a-HfO₂ with a surface OH coverage of 6.7 per nm², reaction O-H* + Ru(acac)3 → O-Ru(acac)2* + Hacac (Ru(acac)3 = tris(acetylacetonato)ruthenium), cell footprint 2.39 nm², gas pressure set to 10 Pa by transition-state theory on HSE06-D3(BJ)//r2SCAN+rVV10 (remark: r2SCAN+rVV10 missed its lab check on sticking probabilities; one patch of a glass that a learned potential made) => Arrhenius activation energy E_a with the adsorbed state as initial state, T = 250 °C 1.51 eV, log10 of the first-order rate constant for reaction of the adsorbed species, in s⁻¹, at 250 °C -1.7, log10 of the reverse rate constant in s⁻¹ at 250 °C 7.3, decadic logarithm of the reaction probability per incident molecule at 250 °C -5.8
methyl-functionalized amorphous SiO₂ (model of SiOCH) with 2.8 Si-CH₃/nm² and 1.4 OH/nm², reaction O-H* + Ir(MeCp)(chd) → O-Ir(MeCp)(chd·H)* (Ir(MeCp)(chd) = (1,3-cyclohexadiene)(methylcyclopentadienyl)iridium), cell footprint 1.45 nm², gas pressure set to 10 Pa by transition-state theory on r2SCAN+rVV10 (remark: this method missed its lab check on sticking probabilities; one patch of a glass that a learned potential made; the slab may have a lower form) => Arrhenius activation energy E_a with the adsorbed state as initial state, T = 250 °C 1.37 eV, log10 of the first-order pre-exponential factor for reaction of the adsorbed species in s⁻¹ at 250 °C 11.4, log10 of the first-order rate constant for reaction of the adsorbed species, in s⁻¹, at 250 °C -1.9, log10 of the reverse rate constant in s⁻¹ at 250 °C 2.3, log10 of the one-way (forward) rate per site in s⁻¹ at 250 °C, with no reverse reaction -8.9
clean Cu(111), reaction CoCp(CO)2 → Co(C5H5)(CO)* + CO* (CoCp(CO)2 = dicarbonyl(cyclopentadienyl)cobalt), cell footprint 0.88 nm², gas pressure set to 10 Pa by transition-state theory on optB88-vdW//r2SCAN+rVV10 (remark: r2SCAN+rVV10 missed its lab check on sticking probabilities; a structure isn't fully relaxed) => Arrhenius activation energy E_a with the adsorbed state as initial state, T = 250 °C 0.31 eV, log10 of the first-order rate constant for reaction of the adsorbed species, in s⁻¹, at 250 °C 10.1, log10 of the reverse rate constant in s⁻¹ at 250 °C 8.3, log10 of the one-way (forward) rate per site in s⁻¹ at 250 °C, with no reverse reaction 4.2
bare TiN(100), reaction Ru(tmm)(CO)3 → Ru(tmm)(CO)2* + CO* (Ru(tmm)(CO)3 = tricarbonyl(trimethylenemethane)ruthenium) at a full inhibitor layer of (dimethylamino)dimethyl(octyl)silane (bound by SiMe2(nOct)(NMe2) → SiC12H28N* + ½ H2; 1.1 per nm²), 1.78 nm² cell, gas at 10 Pa by transition-state theory on r2SCAN+rVV10 (remark: not checked against measurements; from a constrained structure, not a true saddle; other bonds change too; the top may be a constrained point on the way into the layer; with estimated vibrations) => Arrhenius activation energy E_a with the adsorbed state as initial state, T = 250 °C 0.87 eV, log10 of the first-order pre-exponential factor for reaction of the adsorbed species in s⁻¹ at 250 °C 11.3, log10 of the first-order rate constant for reaction of the adsorbed species, in s⁻¹, at 250 °C 2.9, log10 of the reverse rate constant in s⁻¹ at 250 °C 1.4, log10 of the one-way (forward) rate per site in s⁻¹ at 250 °C, with no reverse reaction -6.0
clean W(110), reaction C7H18NSi* + H2O → SiMe3(NEt2) + OH* at a full inhibitor layer of (diethylamino)trimethylsilane (bound by SiMe3(NEt2) → SiC7H18N* + ½ H2; 2.0 per nm²), cell footprint 1.48 nm², gas pressure set to 10 Pa by transition-state theory on optB88-vdW//r2SCAN+rVV10 (remark: r2SCAN+rVV10 missed its lab check on layers' densities and losses) => Arrhenius activation energy E_a with the adsorbed state as initial state, T = 250 °C 0.85 eV, log10 of the first-order rate constant for reaction of the adsorbed species, in s⁻¹, at 250 °C 4.9, log10 of the reverse rate constant in s⁻¹ at 250 °C -5.8, Arrhenius activation energy for desorption of the gaseous product at 250 °C 0.98 eV, log10(k_des/s⁻¹) of the gaseous product at 250 °C 8.6, decadic logarithm of the reaction probability per incident molecule at 250 °C -9.2
a-Al₂O₃ with a surface OH coverage of 7.2 per nm², reaction O-H* + InCp → O-In* + CpH (InCp = (cyclopentadienyl)indium) at a full inhibitor layer of (dimethylamino)trimethylsilane (bound by SiMe3(NMe2) + H* → SiC3H9* + C2H7N; 2.7 per nm²), less one molecule per cell,, cell footprint 1.11 nm², gas pressure set to 10 Pa by transition-state theory on ωB97M-V//r2SCAN+rVV10 (remark: not checked against measurements; one patch of a glass that a learned potential made; the slab has a lower form; with estimated vibrations) => Arrhenius activation energy E_a with the adsorbed state as initial state, T = 250 °C 0.91 eV, log10 of the first-order rate constant for reaction of the adsorbed species, in s⁻¹, at 250 °C 3.6, log10 of the reverse rate constant in s⁻¹ at 250 °C 0.7, Arrhenius activation energy for desorption of the gaseous product at 250 °C 0.56 eV, log10(k_des/s⁻¹) of the gaseous product at 250 °C 10.9, decadic logarithm of the reaction probability per incident molecule at 250 °C -4.0
amorphous Si₃N₄, surface groups: 4.3 NH₂/nm² + 4.3 NH/nm², reaction N-H* + Ru(tmm)(CO)3 → N-Ru(CO)3(tmm·H)* (Ru(tmm)(CO)3 = tricarbonyl(trimethylenemethane)ruthenium) at a full inhibitor layer of pinacolborane (bound by HBpin + H* → BC6H12O2* + H2; 1.7 per nm²), less one molecule per cell,, cell footprint 1.16 nm², gas pressure set to 10 Pa by transition-state theory on rev-vdW-DF2//r2SCAN+rVV10 (remark: not checked against measurements; its edge-sharing tetrahedra may be unusually reactive; one patch of a glass that a learned potential made; the slab has a lower form; with estimated vibrations) => Arrhenius activation energy E_a with the adsorbed state as initial state, T = 250 °C 1.04 eV, log10 of the first-order rate constant for reaction of the adsorbed species, in s⁻¹, at 250 °C 3.1, log10 of the reverse rate constant in s⁻¹ at 250 °C 8.4, log10 of the one-way (forward) rate per site in s⁻¹ at 250 °C, with no reverse reaction -5.0
bare Ru(0001), reaction HfCp(NMe2)3 → C11H22HfN3* + H* (by C-H scission; HfCp(NMe2)3 = (cyclopentadienyl)tris(dimethylamido)hafnium) at a full inhibitor layer of (dimethylamino)dimethyl(octyl)silane (bound by SiMe2(nOct)(NMe2) → SiC12H28N* + ½ H2; 1.9 per nm²), less one molecule per cell,, 1.57 nm² cell, gas at 10 Pa by transition-state theory on rev-vdW-DF2//r2SCAN+rVV10 (remark: not checked against measurements; the reference layer relaxed to a lower form; with estimated vibrations) => Arrhenius activation energy E_a with the adsorbed state as initial state, T = 250 °C 0.89 eV, log10 of the first-order rate constant for reaction of the adsorbed species, in s⁻¹, at 250 °C -0.2, log10 of the reverse rate constant in s⁻¹ at 250 °C 6.7, decadic logarithm of the reaction probability per incident molecule at 250 °C -8.5
amorphous MoO3 with 4.1 OH per nm² (a model of molybdenum's native oxide), reaction [C4H9S]* + Ru(tmm)(CO)3 → [C4H9S]Ru(tmm)(CO)2* + CO (Ru(tmm)(CO)3 = tricarbonyl(trimethylenemethane)ruthenium) at a full inhibitor layer of butanethiol (bound by BuSH + OH* → C4H9S* + H2O; 4.1 per nm²), 1.46 nm² cell, gas at 10 Pa by transition-state theory on HSE06-D3(BJ)//r2SCAN+rVV10 (remark: not checked against measurements; from a constrained structure, not a true saddle; its electronic state is in doubt; one patch of a glass that a learned potential made; with estimated vibrations) => Arrhenius activation energy E_a with the adsorbed state as initial state, T = 250 °C 2.69 eV, log10 of the first-order rate constant for reaction of the adsorbed species, in s⁻¹, at 250 °C -11.9, log10 of the reverse rate constant in s⁻¹ at 250 °C 4.2, decadic logarithm of the reaction probability per incident molecule at 250 °C -23.3